Computed values

HSE06 predicts that Mn_Ru in Na4RuH6 in R-3c (substitution level 1/4) has a computed E_LUMO − E_HOMO of 2.427 eV, a total spin magnetic moment of the cell of 1 μB and a maximum atom-resolved spin moment of 1.055 μB.
PBEsol gives neutral v_As (next to 3 Ga and 1 In) in In6GaAs2Sb5 in Cm (42-atom simulation cell) a computed E_LUMO − E_HOMO of 0.000 eV.
optB86b-vdW gives a neutral Bi interstitial in PbBi2S4 in R-3m (28-atom cell) a computed E_LUMO − E_HOMO of 0.000 eV.
r2SCAN+D3(BJ)-ATM predicts that Ti_Sc in ScCuZrSe4 in Imma (substitution level 1/4) (remark: doubtful: the moment doesn't fit the electron count, so bands are partly filled on this k-mesh) has a computed E_LUMO − E_HOMO of 0.000 eV.
HSE06 predicts that Sb_Se (site 6 of 8) in a sheet of HfPt4S2Se8 (substitution level 1/16) has a computed E_LUMO − E_HOMO of 0.000 eV.
HSE06 gives Pt substituting for Al in 2H-CuAlO2 in P63/mmc (1 in 8) (remark: doubtful: the cell's symmetry or starting geometry may have kept it from a lower structure) a computed E_LUMO − E_HOMO of 0.000 eV.
PBEsol predicts that neutral Mn_Ni in Bi2MnNiO6 in P2_1/c (40-atom simulation cell) (remark: doubtful: the moment doesn't fit the electron count, so bands are partly filled on this k-mesh) has a computed E_LUMO − E_HOMO of 0.000 eV.
LDA gives a neutral S vacancy (next to 1 Cu and 3 In) in CuInS2 in R3m (28-atom cell) a computed E_LUMO − E_HOMO of 0.000 eV.
PBEsol gives Cu substituting for Sn (7-fold site) in Ru3Sn7 in Im-3m (1 in 28) a computed E_LUMO − E_HOMO of 0.000 eV.
HSE06 gives Ba2CuSi2O7 in P-42_1m a computed E_LUMO − E_HOMO of 3.554 eV and a maximum atom-resolved spin moment of 0.783 μB.
HSE06 predicts that Ag substituting for Pd in Sc2Pd in Fd-3m (1 in 8) has a computed E_LUMO − E_HOMO of 0.000 eV.
r2SCAN gives Cr_Si in MgSiO3 post-perovskite in Cmcm (doped with 25% chromium) a computed E_LUMO − E_HOMO of 0.645 eV.